hydroxylated α-cristobalite SiO2(101) (single silanols, 4.9 OH/nm²), band of the symmetric C-H stretch of CH2 bonded to C and O (one mode per cell) at the reacting site after the step O-H* + SiMe3(OEt) → O-SiMe2(OEt)* + CH4, supercell cross-section 1.6 nm² / r²SCAN+rVV10 (remark: not checked against measurements; the product may have lower forms) / IR band intensity per simulation cell (electric field along the surface normal): 31 km/mol